Calculated properties

HSE predicts that the F_O–Hᵢ pair in monoclinic hafnium oxide (O site in a shell of 3 Hf, mean radius 2.08 Å, charge states +2 and +1 with net moments of 0 μB and 1 μB respectively) (remark: one charge is never the lowest (negative U); the pair isn't bound at some charges; from an extrapolated curve; such values missed their lab check) has a Franck–Condon relaxation energy in charge state +1 after a vertical transition from charge state +2 of 0.91 eV and a dimensionless Huang–Rhys coupling constant S for the defect relaxing in charge state +1 from its charge +2 geometry of 25.